DFT results

Calculations on YAu5 [P4/mmm] with PET-OMAD-S (machine-learned potential) yield an elastic stiffness constant C$_{44}$ of 29.70 GPa, a ν (Hill average) of 0.397, a longitudinal sound velocity v$_l$ (polycrystalline) of 3.241 km/s, an aggregate shear-wave velocity V$_S$ of 1.342 km/s and a θ$_D$ from the mean sound velocity of 170.6 K.
Calculations on W$_4$Cr [I4/m] with SevenNet-l3i5 (machine-learned potential) yield an elastic stiffness constant C$_{44}$ of 75.06 GPa, a ν (Hill average) of 0.391, a longitudinal sound velocity v$_l$ (polycrystalline) of 4.569 km/s, an aggregate shear-wave velocity V$_S$ of 1.931 km/s and a θ$_D$ from the mean sound velocity of 261.1 K.
Calculations on ordered GaP$_{0.8}$As$_{0.2}$ [I-4] with PET-OMat-S (machine-learned potential) yield an elastic stiffness constant C$_{44}$ of 59.89 GPa, a ν (Hill average) of 0.232, an estimated Vickers hardness (empirical correlation) of 7.135 GPa, a longitudinal sound velocity v$_l$ (polycrystalline) of 5.644 km/s, an aggregate shear-wave velocity V$_S$ of 3.336 km/s and a θ$_D$ from the mean sound velocity of 396.2 K.
Calculations on HfNbP$_2$ [R3m] with MACE-MPA-0 (machine-learned potential) yield an elastic stiffness constant C$_{44}$ of 100.6 GPa, a ν (Hill average) of 0.252, a longitudinal sound velocity v$_l$ (polycrystalline) of 5.225 km/s, an aggregate shear-wave velocity V$_S$ of 3.010 km/s and a θ$_D$ from the mean sound velocity of 389.6 K.
Calculations on RbScCdBr$_6$ [P312] with MACE-MPA-0 (machine-learned potential) yield an elastic stiffness constant C$_{44}$ of 2.97 GPa, a ν (Hill average) of 0.312, a longitudinal sound velocity v$_l$ (polycrystalline) of 2.143 km/s, an aggregate shear-wave velocity V$_S$ of 1.121 km/s and a θ$_D$ from the mean sound velocity of 110.0 K.
Calculations on Au$_3$Hg$_2$In$_3$Te$_8$ [P-4] with SevenNet-l3i5 (machine-learned potential) yield an elastic stiffness constant C$_{44}$ of 16.48 GPa, a ν (Hill average) of 0.369, a longitudinal sound velocity v$_l$ (polycrystalline) of 2.784 km/s, an aggregate shear-wave velocity V$_S$ of 1.270 km/s and a θ$_D$ from the mean sound velocity of 129.9 K.
Calculations on AlMoPt$_6$ [P4/mmm] with PET-OMAD-S (machine-learned potential) yield an elastic stiffness constant C$_{44}$ of 108.0 GPa, a ν (Hill average) of 0.333, a longitudinal sound velocity v$_l$ (polycrystalline) of 4.559 km/s, an aggregate shear-wave velocity V$_S$ of 2.281 km/s and a θ$_D$ from the mean sound velocity of 310.5 K.
Calculations on Sr$_2$TeBr$_2$ [R-3m] with MACE-MPA-0+D3(BJ) (machine-learned potential) yield an elastic stiffness constant C$_{44}$ of 5.07 GPa and a ν (Hill average) of 0.285.
Calculations on LaYGaZn [F-43m] with DFT (PBEsol) yield an elastic stiffness constant C$_{44}$ of 45.75 GPa, an isotropically averaged Drude plasma energy of 3.162 eV, an orientation-averaged ρλ product of 18.97 10⁻¹⁶ Ω m², a ν (Hill average) of 0.271, a longitudinal sound velocity v$_l$ (polycrystalline) of 4.098 km/s and an aggregate shear-wave velocity V$_S$ of 2.297 km/s.
Calculations on ordered Na$_{0.5}$Li$_{0.5}$SnBr$_3$ [R3] with PET-OMat-S (machine-learned potential) yield an elastic stiffness constant C$_{44}$ of 5.31 GPa, a ν (Hill average) of 0.286, a longitudinal sound velocity v$_l$ (polycrystalline) of 2.045 km/s, an aggregate shear-wave velocity V$_S$ of 1.119 km/s and a θ$_D$ from the mean sound velocity of 116.0 K.
With PET-MAD-S 1.6 (machine-learned potential), we obtain for Mo4Al3 [P6/mmm] an elastic stiffness constant C$_{44}$ of 94.66 GPa, a ν (Hill average) of 0.225, a longitudinal sound velocity v$_l$ (polycrystalline) of 6.894 km/s, an aggregate shear-wave velocity V$_S$ of 4.108 km/s and a θ$_D$ from the mean sound velocity of 549.8 K.
Calculations on LaCuAs [P6$_3$/mmc] with PET-MAD-S 1.6 (machine-learned potential) yield an elastic stiffness constant C$_{44}$ of 43.96 GPa, a ν (Hill average) of 0.280, a longitudinal sound velocity v$_l$ (polycrystalline) of 4.346 km/s, an aggregate shear-wave velocity V$_S$ of 2.403 km/s and a θ$_D$ from the mean sound velocity of 287.0 K.
Calculations on stannite Cu2HgGeTe4 [I-42m] with DFT (PBEsol) yield an elastic stiffness constant C$_{44}$ of 29.65 GPa, a ν (Hill average) of 0.326, a longitudinal sound velocity v$_l$ (polycrystalline) of 3.489 km/s, an aggregate shear-wave velocity V$_S$ of 1.774 km/s and a θ$_D$ from the mean sound velocity of 194.9 K.
Calculations on LiSr$_2$NTe [P4/mmm] with DFT (PBEsol) yield an elastic stiffness constant C$_{44}$ of 38.38 GPa, a ν (Hill average) of 0.200, a longitudinal sound velocity v$_l$ (polycrystalline) of 4.639 km/s, an aggregate shear-wave velocity V$_S$ of 2.842 km/s and a θ$_D$ from the mean sound velocity of 328.3 K.
Calculations on tetragonal zirconium dihydride with PET-OMAD-S (machine-learned potential) yield an elastic stiffness constant C$_{44}$ of 22.42 GPa, a ν (Hill average) of 0.418, a longitudinal sound velocity v$_l$ (polycrystalline) of 5.213 km/s, an aggregate shear-wave velocity V$_S$ of 1.956 km/s and a θ$_D$ from the mean sound velocity of 318.5 K.
With PET-MAD-S 1.6+D3(BJ) (machine-learned potential), we obtain for KTaN$_2$ [I-42d] an elastic stiffness constant C$_{44}$ of 18.51 GPa, a ν (Hill average) of 0.323, a longitudinal sound velocity v$_l$ (polycrystalline) of 3.895 km/s, an aggregate shear-wave velocity V$_S$ of 1.993 km/s and a θ$_D$ from the mean sound velocity of 253.0 K.
Calculations on LuSb₂O₄Cl [P4/mmm, #123] with MACE-MPA-0 (machine-learned potential) yield an elastic stiffness constant C$_{44}$ of 28.32 GPa, a ν (Hill average) of 0.268, a longitudinal sound velocity v$_l$ (polycrystalline) of 4.552 km/s, an aggregate shear-wave velocity V$_S$ of 2.562 km/s and a θ$_D$ from the mean sound velocity of 342.4 K.
With MACE-MPA-0 (machine-learned potential), we obtain for ordered Hf$_{0.5}$Ti$_{1.5}$Zn [P-3m1] an elastic stiffness constant C$_{44}$ of 55.91 GPa, a ν (Hill average) of 0.275, a longitudinal sound velocity v$_l$ (polycrystalline) of 5.120 km/s, an aggregate shear-wave velocity V$_S$ of 2.850 km/s and a θ$_D$ from the mean sound velocity of 367.7 K.
Calculations on ScInS$_2$ [R3m] with PET-OMAD-S (machine-learned potential) yield an elastic stiffness constant C$_{44}$ of 21.99 GPa, a ν (Hill average) of 0.270, a longitudinal sound velocity v$_l$ (polycrystalline) of 4.485 km/s, an aggregate shear-wave velocity V$_S$ of 2.517 km/s and a θ$_D$ from the mean sound velocity of 299.8 K.
Calculations on ordered BaS$_{0.5}$Te$_{0.5}$ [R-3m] with PET-OMAD-S (machine-learned potential) yield an elastic stiffness constant C$_{44}$ of 29.49 GPa, a ν (Hill average) of 0.266, a longitudinal sound velocity v$_l$ (polycrystalline) of 3.592 km/s, an aggregate shear-wave velocity V$_S$ of 2.029 km/s and a θ$_D$ from the mean sound velocity of 202.5 K.
With PET-OMat-S (machine-learned potential), we obtain for Sc$_4$HfCd [P4/mmm] an elastic stiffness constant C$_{44}$ of 45.13 GPa, a ν (Hill average) of 0.336, a longitudinal sound velocity v$_l$ (polycrystalline) of 4.086 km/s, an aggregate shear-wave velocity V$_S$ of 2.032 km/s and a θ$_D$ from the mean sound velocity of 237.5 K.
With MACE-MPA-0 (machine-learned potential), we obtain for Mg2YIr2 [I4/mmm] an elastic stiffness constant C$_{44}$ of 7.60 GPa and a ν (Hill average) of 0.408.
With SevenNet-l3i5 (machine-learned potential), we obtain for Ba2TiS2Te2 [I4/mmm] an elastic stiffness constant C$_{44}$ of 5.09 GPa, a ν (Hill average) of 0.313, a longitudinal sound velocity v$_l$ (polycrystalline) of 3.101 km/s, an aggregate shear-wave velocity V$_S$ of 1.617 km/s and a θ$_D$ from the mean sound velocity of 173.2 K.
Calculations on Y$_2$InN [P6$_3$/mmc] with PET-OMat-S (machine-learned potential) yield an elastic stiffness constant C$_{44}$ of 45.94 GPa, a ν (Hill average) of 0.240, a longitudinal sound velocity v$_l$ (polycrystalline) of 4.985 km/s, an aggregate shear-wave velocity V$_S$ of 2.915 km/s and a θ$_D$ from the mean sound velocity of 347.7 K.